We ran PBEsol on HSE06 geometries on the Sc-Nb pair (Sc_Hf–Nb_Hf) in baddeleyite-type HfO2 (charge +1, spin 1/2, about C1 symmetry, nucleus: Nb with 7 O at 1.88 to 2.28 Å, part of the defect, 4.27 Å from the atom with the most spin) (remark: not checked against measurements) and found that its CQ(⁹³Nb) is -53.5 MHz.